First-principles data

Calculations on NiPtAg$_{2}$O$_{4}$ [No. 10] (under uniaxial strain of -3% in the [010] direction) with PET-OMat-S (machine-learned potential) yield a lowest optical phonon at the zone centre (negative if imaginary) of 27.70 cm⁻¹.
Calculations on kawazulite (Bi$_{2}$Te$_{2}$Se) (under +1.8% shear between [11-20] and [1-100]) with r2SCAN+D3(BJ) yield a lowest optical phonon at the zone centre (negative if imaginary) of 36.32 cm⁻¹.
Calculations on Sb$_{2}$AsS$_{2}$ [No. 12] (P = 2 GPa) with r2SCAN+D3(BJ) yield a lowest optical phonon at the zone centre (negative if imaginary) of 35.13 cm⁻¹.
With MACE-MPA-0 (machine-learned potential), we obtain for Sr4Au4As3P [Imm2] a lowest optical phonon at the zone centre (negative if imaginary) of 20.75 cm⁻¹.
Calculations on Hf$_{3}$Ti$_{2}$SSe$_{9}$ [No. 156] with rVV10 yield a lowest optical phonon at the zone centre (negative if imaginary) of 13.31 cm⁻¹.
With hybrid DFT (HSE06), we obtain for HfSeH2 [R3m] (-2.25% biaxial strain in the (0001) plane) a lowest optical phonon at the zone centre (negative if imaginary) of 180.2 cm⁻¹.
With hybrid DFT (HSE06), we obtain for LuCu$_{2}$GaS$_{4}$ [No. 82] a lowest optical phonon at the zone centre (negative if imaginary) of 62.60 cm⁻¹.
With DFT (PBEsol), we obtain for In$_{5}$GaP$_{5}$Sb [No. 25] a lowest optical phonon at the zone centre (negative if imaginary) of 32.40 cm⁻¹, a mean lattice thermal conductivity at 300 K of 11.43 W/(m K) and a mean lattice thermal conductivity at 300 K with a single isotope of each element of 11.51 W/(m K).